Simulation summary

Compound; Symmetry; Case; Theory; Remark; Result
Cu at an Ni site in a-Ni55W45; -; site-averaged; r2SCAN; "not checked against measurements; a learned potential made the glass; only 1 site gave a value; sites were chosen for an easy hop of the host's atom"; "defect-pair binding energy with a neighbouring V_Ni (positive: attractive, negative: repulsive) -0.16 eV; ΔE‡ for the hop into a neighboring Ni vacancy 1.78 eV"
the reaction CH3CH2OH* → CH2CH2OH* + H* on Rh(111) precovered with 6.0 Cl per nm²; -; 1.01 nm² cell; harmonic transition-state theory on r2SCAN+rVV10//rev-vdW-DF2; "the same calculation in rev-vdW-DF2 missed its lab check on clean surfaces' barriers; any barrier to entering the layer is left out; the slab's lower magnetic state isn't used"; decadic logarithm of the reactive sticking coefficient at 300 °C in the absence of blocking by the layer -2.5
gas-phase dissociation CrMe2 → CrMe + CH3; -; -; ωB97M-V//ωB97X-D3(BJ); not checked against measurements; 0 K bond dissociation energy 2.06 eV
amorphous Ta2O5 with 4.7 OH per nm²; -; "surface Ta atom (bonded to 5 O; 3.6 Å below the surface's top heavy atom; one of 4 alike)"; r2SCAN+rVV10; "one small patch, and a learned potential made the glass; the surface is metastable, as it has a lower form"; "d_min(Ta–O) 1.80 Å; largest bond length d(Ta–O) 2.05 Å"
Al3Sc; Pm-3m; randomly placed Sc atoms on Al sites, 5.8 per 100 lattice sites, or 8% of the Al sites, atoms at rest, averaged over directions; r2SCAN + Kubo-Greenwood on PBEsol geometries; not checked against measurements; "residual (zero-temperature) resistivity 84.9 μΩ·cm; residual electrical resistivity normalized by defect concentration 15 μΩ cm per % of sites"
Si DB (back bonds: 2 Ge, 1 Si) near the HfO2/SiO2/Si0.75Ge0.25(001) interface (Si0.75Ge0.25 pseudomorphic to Si); -; 0.6 Å into the Si0.75Ge0.25 from interface 4, the lower (001) face of Si0.75Ge0.25 against SiO2, total charge +1, reaction: Si-H + H on an anion → bare Si + H2; HSE06; "one path at one site in one model; an end point may not be fully relaxed; the path dips below its end; this method missed its lab check"; relative energy of the final state (zero = isolated neutral dangling bond + H2 gas + hole at E_V of Si0.75Ge0.25) 0.53 eV
amorphous Ga-Zn-O with Ga:Zn = 5:1; -; "O atom (neighbours Ga at 1.79 Å (which has 4 O), Ga at 1.81 Å (5 O); 2.86 Å from the defect) at an O vacancy holding one H (charge -1; as H on metal; the missing O was bonded to 3 Ga; nearest metals Ga at 1.5 Å, Ga at 1.7 Å, Ga at 2.1 Å, Ga at 3.2 Å and Ga at 3.4 Å)"; HSE06 on r2SCAN geometries; "such values missed their lab check; a learned potential made the glass; metals trap two of the electrons, and in HSE06 such forms are almost never as stable as charge +1"; "¹⁷O quadrupolar coupling constant C_Q 5.99 MHz; electric field gradient asymmetry parameter 0.66"
single H2O inserted into amorphous In-Ga-Zn oxide (1:1:4 cation ratio) as an intact molecule or an OH pair; -; -; HISS; "a learned potential made the glass; not checked against measurements, and a related check on crystals missed"; standard deviation over sites beside voids of the energy as two hydroxyls less that as the whole molecule 0.69 eV
monoclinic HfO2; P21/c; interstitial Ir, net spin 0 μB at charge +3 and 1 μB at charge +2; HSE06 + one-dimensional multiphonon theory; "a lower electronic state was found; the host also self-traps holes; the repulsion is overstated; such values missed their lab check badly, and real capture can be far faster"; "direct multiphonon hole capture cross-section at 300 K, charge state +2 3e-19 cm²; direct multiphonon hole capture cross-section at 150 K, charge state +2 8.9e-21 cm²; direct multiphonon hole capture cross-section at 450 K, charge state +2 1.5e-18 cm²; C_p (300 K, direct multiphonon capture, defect charge q = +2 before capture) 2e-12 cm³/s; local Arrhenius activation energy of the cross-section for capturing a hole at charge +2, near 300 K 0.11 eV"
layered hexagonal AlN (constrained planar) with 25% of the cations replaced by Sc in complete columns along the c axis; -; no applied stress or strain, modeled with an Al36Sc12N48 cell; HSE06 on r2SCAN+rVV10 geometries; not checked against measurements; relative energy with respect to the wurtzite phase 132.9 meV per formula unit
aqueous cleavage of the Si-O bond of Si(CH2SiH3)(OH)2-OSiH3 (a cluster model of a low-k film or a silane's monolayer) by acid hydrolysis with H3O⁺; -; 3 extra explicit H2O, [etchant] = 1 M, associative pathway; ωB97M-V/SMD//B3LYP-D4; "this method missed its lab check; the change with temperature is unreliable; probably too high, as the hydronium must stay beside the bond"; "largest free energy barrier at 80 °C measured from the reactants or any preceding minimum 109.7 kJ mol⁻¹; common logarithm of the transition-state theory (TST) rate per bond per second in 1 molar etchant at 80 °C -3.4; largest free energy barrier at 160 °C measured from the reactants or any preceding minimum 125.7 kJ mol⁻¹; common logarithm of the transition-state theory (TST) rate per bond per second in 1 molar etchant at 160 °C -2.2"
bixbyite-structure In2O3(111) fluorinated to 3.4 F per nm²; -; reaction In(acac)* + F* + Sn(acac)2(g) → In(acac)2* + SnF(acac)(g) at a top In atom (originally bonded to 3 O and 3 F), A = 1.78 nm² per surface cell; RPBE//r2SCAN+rVV10; "not checked against measurements; a state may be metastable"; ΔE_uptake of the ligand 1.01 eV